Crystal; System; Method; Remark; Result
gas-phase reaction cyclo[C(CH2)CHCHCHCH] → cyclo[C(CH)CHCHCHCH] + H; -; ωB97M-V//PBE0-D3(BJ); -; reaction enthalpy at 298 K 469.9 kJ/mol
gas-phase reaction Sc(Me-amd)3 → ScH(Me-amd)2 + CH3NC(CH3)NCH2; Me-amd: N,N'-dimethylacetamidinate; rev-vdW-DF2//PBE0-D3(BJ); not checked against measurements; reaction enthalpy at 298 K 301.8 kJ/mol
gas-phase reaction NbBr4 → NbBr3 + Br; -; PBE0-D3(BJ); not checked against measurements; "reaction enthalpy at 298 K 340.1 kJ/mol; ΔrS at 298 K, 1 bar 146 J/(mol K)"
gas-phase reaction Al(N(CH3)2)3 → Al(N(CH3)2)2 + N(CH3)2; -; RPBE//PBE0-D3(BJ); not checked against measurements; reaction enthalpy at 298 K 311.3 kJ/mol
the gas-phase oxidative addition Ir(CH2CHCH2)(CO)3 + Si2H6 → Ir(CH2CHCH2)(SiH3)2(CO)3; -; r2SCAN-D4//ωB97X-D3(BJ); the same calculation in ωB97M-V missed its lab check on transition metals' reaction enthalpies; enthalpy of reaction at 298 K -63.9 kJ/mol
gas-phase reaction AlH2(iPr) → AlH3 + propene; -; r2SCAN-D4//PBE0-D3(BJ); not checked against measurements; reaction enthalpy at 298 K 102.7 kJ/mol
gas-phase reaction of CuCl with SiCl3 to give atomic copper and SiCl4; -; PW6B95-D3(BJ)//ωB97X-D3(BJ); the same calculation in ωB97M-V missed its lab check on transition metals' reaction enthalpies; enthalpy of reaction at 298 K -94.6 kJ/mol
gas-phase reaction La(NEtMe)3 + NH3 → La(NH2)(NEtMe)2 + HNEtMe; -; CCSD(T)//PBE0-D3(BJ); not checked against measurements; reaction enthalpy at 298 K 0.9 kJ/mol
gas-phase reaction H2O + Si(O)(OSiH3)2 → Si(OH)2(OSiH3)2; "second reactant: a molecular model of a silanone, which is an Si=O; surface modeled: silica"; PBE0-D3(BJ)//ωB97X-D3(BJ); not checked against measurements; enthalpy of reaction at 298 K -298.0 kJ/mol
the gas-phase reaction CF3CHCHC(CF3)O → CF2CCHC(CF3)O + HF; -; PBE0-D3(BJ); not checked against measurements; "reaction enthalpy at 298 K 189.8 kJ/mol; ΔrS at 298 K, 1 bar 150 J/(mol K)"
gas-phase reaction Si(CH3)3(N(C(CH3)(NCH3))(CH3)) → Si(CH3)(N(C(CH3)(NCH3))(CH3)) + C2H6; -; ωB97M(2)//PBE0-D3(BJ); not checked against measurements; reaction enthalpy at 298 K 161.3 kJ/mol
gas-phase ligand exchange between IrF6 and Al(C2H5)3 to form Ir(C2H5)F5 and Al(C2H5)2F; -; PW6B95-D3(BJ)//ωB97X-D3(BJ); "not checked against measurements; strong spin-orbit coupling is left out"; enthalpy of reaction at 298 K -232.4 kJ/mol
SiH(CH3)3 + N2H4 → Si(CH3)3(NHNH2) + H2 (gas-phase protonolysis); -; CCSD(T)//ωB97X-D3(BJ); -; enthalpy of reaction at 298 K -49.5 kJ/mol
gas-phase reaction SnMe3(vinyl) → SnHMe3 + C2H2; -; r2SCAN-D4//PBE0-D3(BJ); not checked against measurements; reaction enthalpy at 298 K 167.2 kJ/mol
gas-phase abstraction Pt(CH3)2(cod) + Cl → Pt(CH2)(CH3)(cod) + HCl; cod: 1,5-cyclooctadiene; PW6B95-D3(BJ)//ωB97X-D3(BJ); the same calculation in ωB97M-V missed its lab check on transition metals' reaction enthalpies; enthalpy of reaction at 298 K -28.0 kJ/mol
gas-phase reaction Y(NEt2)3 → Y(NHEt)(NEt2)2 + C2H4; -; PBE0-D3(BJ); not checked against measurements; "reaction enthalpy at 298 K 100.7 kJ/mol; molar reaction entropy Δ_rS_m at 298 K and 1 bar 199 J/(mol K)"
gas-phase conversion of MoO2F2 to MoO2(SiCl3)F via silylation by SiHCl3 with release of HF; -; CCSD(T)//ωB97X-D3(BJ); "not checked against measurements; a species has a lower, rearranged form"; enthalpy of reaction at 298 K 109.0 kJ/mol
gas-phase reaction HfCp2Cl2 → HfCpCl2 + Cp; -; r2SCAN-D4//PBE0-D3(BJ); not checked against measurements; reaction enthalpy at 298 K 358.9 kJ/mol
the gas-phase reaction GaH2F → GaH + HF; -; ωB97M(2)//PBE0-D3(BJ); not checked against measurements; reaction enthalpy at 298 K 160.5 kJ/mol
gas-phase reaction AlH2(MeCp) → AlH2 + MeCp; -; rev-vdW-DF2//PBE0-D3(BJ); not checked against measurements; reaction enthalpy at 298 K 311.1 kJ/mol
gas-phase reaction InH2(NHMe) → InH + MeNH2; -; r2SCAN-D4//PBE0-D3(BJ); not checked against measurements; reaction enthalpy at 298 K 34.9 kJ/mol
the gas-phase oxidative addition Pt(CH3)2 + CH3OH → PtH(CH3O)(CH3)2; -; CCSD(T)//ωB97X-D3(BJ); the same calculation in ωB97M-V missed its lab check on transition metals' reaction enthalpies; enthalpy of reaction at 298 K -11.3 kJ/mol
gas-phase reaction Ti(OEt)4 + H2O → Ti(OH)(OEt)3 + EtOH; -; ωB97M-V//PBE0-D3(BJ); not checked against measurements; "reaction enthalpy at 298 K 8.2 kJ/mol; ΔG_rxn at 298 K and 1 bar 3 kJ/mol; ΔG_rxn at 500 K and 1 bar -4 kJ/mol; ΔG_rxn at 700 K and 1 bar -11 kJ/mol"
gas-phase reaction AlF2I → AlF2 + I; -; RPBE//PBE0-D3(BJ); not checked against measurements; reaction enthalpy at 298 K 297.0 kJ/mol